First-principles data

Formula & Space group & Method & Result \\
\hline
K$_{3}$CePm$_{2}$Se$_{6}$ & C2/m & r2SCAN+rVV10 & local magnetic moment on Ce excluding the Pm 4f moments 1.01 μ_B \\
CsNb$_{4}$Br$_{11}$ & Pmma & r2SCAN+rVV10 & avg. Bader vol. (Cs) 37.3 Å3; avg. Bader vol. (Nb) 14.5 Å3; avg. Bader vol. (Br) 30.8 Å3 \\
La2CoPdO6 & P21/c & r2SCAN+U & m$_{e}$* 2.90 mₑ \\
Hf$_{2}$MoSn & P4/mmm & r²SCAN & compression modulus 144 GPa \\
Sc$_{2}$Rh$_{2}$Zn & C2/c & r²SCAN & C$_{11}$ 179 GPa; C$_{12}$ 90.5 GPa; C$_{13}$ 87.2 GPa; C$_{22}$ 174 GPa; C$_{23}$ 93.6 GPa; C$_{33}$ 138 GPa \\
UMoO5 & Pcca & r2SCAN+U & calculated smallest valence-to-conduction band separation at the same k-point 1.66 eV; calculated fundamental gap including spin–orbit effects 1.45 eV \\
Rb$_{6}$AuCl$_{4}$ & Cmcm & r2SCAN+rVV10 & mean atomic volume 39 A^3/atom \\
Ni$_{15}$In$_{4}$Si & P4/mmm & HSE & calculated energy band gap 0.0 eV \\